DFT results

wurtzite gallium nitride, vacancy–Fe defect pair (V(N)–Fe(Ga)), charge +2, spin 2, about Cs symmetry, nucleus: Ga with 4 N at 1.94 to 1.97 Å, 3.03 Å from the atom with the most spin, mean of 2 alike | PBEsol on HSE06 geometries | CQ(⁶⁹Ga): 7.22 MHz | Voronoi spin population of the atom: 0.010 electrons